With r²SCAN, we obtain for tetragonal Y5Ru4Rh in P4/mmm a reflectance (450 nm) of 36 %, a reflectance (550 nm) of 43 %, a reflectance (633 nm) of 49 % and a reflectance (650 nm) of 50 %. With r²SCAN, we obtain for tetragonal La2ZrPt3Ge4 in P-4m2 a reflectance (450 nm) of 46 %, a reflectance (550 nm) of 49 %, a reflectance (633 nm) of 53 % and a reflectance (650 nm) of 54 %. Calculations on Y3PdPt2Sn3 in P-62m with r²SCAN yield a reflectance (450 nm) of 45 %, a reflectance (550 nm) of 51 %, a reflectance (633 nm) of 57 % and a reflectance (650 nm) of 57 %. Calculations on rhombohedral Mg2Zn7 in R-3m with r²SCAN yield a reflectance (450 nm) of 77 %, a reflectance (550 nm) of 74 %, a reflectance (633 nm) of 73 % and a reflectance (650 nm) of 74 %. With r²SCAN, we obtain for monoclinic Y2InSn in P2_1/m a reflectance (450 nm) of 42 %, a reflectance (550 nm) of 42 %, a reflectance (633 nm) of 42 % and a reflectance (650 nm) of 41 %. With r²SCAN, we obtain for hexagonal SrCaGa2Si2 in P6_3/mmc a reflectance (450 nm) of 43 %, a reflectance (550 nm) of 44 %, a reflectance (633 nm) of 41 % and a reflectance (650 nm) of 40 %. With r²SCAN, we obtain for orthorhombic MgRuCuZn in Pmmm a reflectance (450 nm) of 51 %, a reflectance (550 nm) of 52 %, a reflectance (633 nm) of 52 % and a reflectance (650 nm) of 52 %. Calculations on orthorhombic ZrNb3C4 in Cmmm with r²SCAN yield a reflectance (450 nm) of 34 %, a reflectance (550 nm) of 35 %, a reflectance (633 nm) of 42 % and a reflectance (650 nm) of 44 %. Calculations on tetragonal YPdCuSi2 in I-4m2 with r²SCAN yield a reflectance (450 nm) of 40 %, a reflectance (550 nm) of 43 %, a reflectance (633 nm) of 50 % and a reflectance (650 nm) of 50 %. Calculations on Hf2RhPd5 in Pbam with r²SCAN yield a reflectance (450 nm) of 62 %, a reflectance (550 nm) of 59 %, a reflectance (633 nm) of 55 % and a reflectance (650 nm) of 54 %. Calculations on Ni2TiAl in Fm-3m with r²SCAN yield a reflectance (450 nm) of 44 %, a reflectance (550 nm) of 51 %, a reflectance (633 nm) of 43 % and a reflectance (650 nm) of 43 %. Calculations on orthorhombic Ca5ScZn6 in Cmmm with r²SCAN yield a reflectance (450 nm) of 52 %, a reflectance (550 nm) of 49 %, a reflectance (633 nm) of 50 % and a reflectance (650 nm) of 52 %. Calculations on hexagonal NiZn3 in P6_3/mmc with r²SCAN yield a reflectance (450 nm) of 52 %, a reflectance (550 nm) of 35 %, a reflectance (633 nm) of 57 % and a reflectance (650 nm) of 60 %. With r²SCAN, we obtain for tetragonal VNiIr2 in P4/mmm a reflectance (450 nm) of 68 %, a reflectance (550 nm) of 71 %, a reflectance (633 nm) of 69 % and a reflectance (650 nm) of 69 %. Calculations on rhombohedral La3Ni2Ir7 in R-3m with r²SCAN yield a reflectance (450 nm) of 58 %, a reflectance (550 nm) of 64 %, a reflectance (633 nm) of 67 % and a reflectance (650 nm) of 67 %. Calculations on A15 Mo3Sn with r²SCAN yield a reflectance (450 nm) of 60 %, a reflectance (550 nm) of 62 %, a reflectance (633 nm) of 58 % and a reflectance (650 nm) of 58 %. Calculations on monoclinic Ca2Cu3Ge2 in C2/m with r²SCAN yield a reflectance (450 nm) of 51 %, a reflectance (550 nm) of 56 %, a reflectance (633 nm) of 58 % and a reflectance (650 nm) of 58 %. With r2SCAN+rVV10, we obtain for orthorhombic BaBiP in Cmcm a reflectance (450 nm) of 36 %, a reflectance (550 nm) of 57 %, a reflectance (633 nm) of 67 % and a reflectance (650 nm) of 68 %. With r²SCAN, we obtain for tetragonal Sr5Pb3 in I4/mcm a reflectance (450 nm) of 53 %, a reflectance (550 nm) of 55 %, a reflectance (633 nm) of 54 % and a reflectance (650 nm) of 53 %. Calculations on cubic Sc5Zn24 in I-43m with r²SCAN yield a reflectance (450 nm) of 62 %, a reflectance (550 nm) of 58 %, a reflectance (633 nm) of 60 % and a reflectance (650 nm) of 60 %. Calculations on tetragonal MgIr2Si2 in I4/mmm with r²SCAN yield a reflectance (450 nm) of 57 %, a reflectance (550 nm) of 57 %, a reflectance (633 nm) of 56 % and a reflectance (650 nm) of 56 %. Calculations on Ag2In8Ga in C2/m with r²SCAN yield a reflectance (450 nm) of 84 %, a reflectance (550 nm) of 86 %, a reflectance (633 nm) of 86 % and a reflectance (650 nm) of 86 %. With r²SCAN, we obtain for orthorhombic IrPdSn2 in Pmc2_1 a reflectance (450 nm) of 48 %, a reflectance (550 nm) of 51 %, a reflectance (633 nm) of 57 % and a reflectance (650 nm) of 57 %. Calculations on orthorhombic Ti2Pd6Cu in Fmmm with r²SCAN yield a reflectance (450 nm) of 57 %, a reflectance (550 nm) of 58 %, a reflectance (633 nm) of 56 % and a reflectance (650 nm) of 56 %. Calculations on orthorhombic Pd3In2Sb in Cmcm with r²SCAN yield a reflectance (450 nm) of 56 %, a reflectance (550 nm) of 59 %, a reflectance (633 nm) of 62 % and a reflectance (650 nm) of 62 %. With r²SCAN, we obtain for ZrRhIrGa in I-4m2 a reflectance (450 nm) of 51 %, a reflectance (550 nm) of 50 %, a reflectance (633 nm) of 47 % and a reflectance (650 nm) of 48 %. Calculations on orthorhombic SrPd5P3 in Cmcm with r²SCAN yield a reflectance (450 nm) of 46 %, a reflectance (550 nm) of 52 %, a reflectance (633 nm) of 54 % and a reflectance (650 nm) of 54 %. Calculations on hexagonal YPdPtAl in P-6m2 with r²SCAN yield a reflectance (450 nm) of 40 %, a reflectance (550 nm) of 47 %, a reflectance (633 nm) of 64 % and a reflectance (650 nm) of 66 %. With r²SCAN, we obtain for YMgRu in P-62m a reflectance (450 nm) of 64 %, a reflectance (550 nm) of 62 %, a reflectance (633 nm) of 62 % and a reflectance (650 nm) of 61 %. Calculations on orthorhombic Mg3Ga8Al3 in Immm with r²SCAN yield a reflectance (450 nm) of 78 %, a reflectance (550 nm) of 78 %, a reflectance (633 nm) of 78 % and a reflectance (650 nm) of 77 %. Calculations on tetragonal Ta4Nb4Tc in I4/mmm with r²SCAN yield a reflectance (450 nm) of 56 %, a reflectance (550 nm) of 53 %, a reflectance (633 nm) of 53 % and a reflectance (650 nm) of 53 %. With r²SCAN, we obtain for cubic Mg3Al2 in P4_132 a reflectance (450 nm) of 85 %, a reflectance (550 nm) of 85 %, a reflectance (633 nm) of 83 % and a reflectance (650 nm) of 83 %.